Computed values

Nb3Au2 (No. 139), cobalt at the gold position, sublattice concentration 1/10; SevenNet-l3i5 (machine-learned potential); ΔE_sub: 0.51 eV
LaVO3 (No. 62), bromine at the oxygen position (5-fold site), sublattice concentration 1/24; vdW-DF-cx (remark: not the ground state; doubtful: it includes the strain energy of another functional's geometry); ΔE_sub: 6.28 eV
Zr2Si (No. 140), cobalt at the silicon position, sublattice concentration 1/8; PET-OMat-S (machine-learned potential); ΔE_sub: 2.07 eV
MgCd3Te4 (No. 25), mercury at the cadmium position (site 1 of 2), sublattice concentration 1/12; DFT (PBEsol); ΔE_sub: 0.51 eV
V2NiSi2 (No. 12), iron at the nickel position, sublattice concentration 1/6; MACE-MPA-0 (machine-learned potential); ΔE_sub: 0.38 eV
6H-BaRuO3 (No. 194), lanthanum at the barium position (site 1 of 2), sublattice concentration 1/6; DFT-LDA (remark: doubtful: it includes the strain energy of another functional's geometry); ΔE_sub: -1.30 eV
Ba4Sb3 (I-43d), Cs substituting for Ba, 1 in 16; HSE06 hybrid DFT (remark: doubtful: it includes the strain energy of another functional's geometry); ΔE_sub: 2.43 eV
beta-InSe (No. 194), iridium at the indium position, sublattice concentration 1/16; rVV10 (remark: doubtful); ΔE_sub: 2.39 eV